Calculated properties

DFT-r2SCAN gives an O atom (bonded to 2 Ga and 1 Zn; 3.26 Å from the defect) at interstitial H (charge +1; as a hydroxyl; nearest metals In at 2.6 Å, In at 2.6 Å, In at 2.8 Å, Ga at 3.3 Å and In at 3.3 Å) in amorphous form of InGaZnO4 (remark: not checked against measurements; a learned potential made the glass; without the cell's charged background, about 0.2 eV higher per unit of positive charge; with the core hole its sign may differ) an initial-state O 1s binding-energy shift (relative to its element's mean in the defect-free film) of 0.48 eV and an initial-state O 1s binding-energy shift (relative to the same atom without the defect) of 0.05 eV.